Calculated properties

Compound	Space group	System	Theory	Remark	Result
NbO	Pm-3m	hydrogen on the oxygen site, 1 out of 12	LDA	-	density of electronic states g(E) within roughly 0.4 eV on either side of the Fermi level 0.396 states/eV per atom
Mn2FeCo	I4/mmm	-	N12	doubtful: the cells may be in different spin or electronic states, so their differences needn't come from the stated change	density of electronic states g(E) within roughly 0.4 eV on either side of the Fermi level 1.398 states/eV per atom; spin polarization near EF 19.68 %; maximum local spin moment 0.950 μB
Sc6O5	C2/m	-	r2SCAN	-	density of electronic states g(E) within roughly 0.4 eV on either side of the Fermi level 0.482 states/eV per atom
ordered LaZn2Sn0.5Ge1.5	C222	silicon on the germanium site (4-fold site), 1 out of 9	optB88-vdW	-	density of electronic states g(E) within roughly 0.4 eV on either side of the Fermi level 0.393 states/eV per atom
Fe2PdNi	I4/mmm	-	PBEsol	-	density of electronic states g(E) within roughly 0.4 eV on either side of the Fermi level 0.747 states/eV per atom; spin polarization near EF -41.76 %; maximum local spin moment 2.772 μB
ScTeSe	Cmcm	phosphorus on the tellurium site, P doping level: 12.5%	HSE06	-	density of electronic states g(E) within roughly 0.4 eV on either side of the Fermi level 0.113 states/eV per atom
2H-NbS2	-	gold on the niobium site, 1 out of 8	r2SCAN+D3(BJ)	doubtful: the cells may differ in a second way, such as a distortion that only some of them made, so their differences needn't come from the stated change	density of electronic states g(E) within roughly 0.4 eV on either side of the Fermi level 0.431 states/eV per atom
ordered In3Se3.5S0.5	C2/m	short dopant–dopant distance	r2SCAN+rVV10	-	density of electronic states g(E) within roughly 0.4 eV on either side of the Fermi level 0.169 states/eV per atom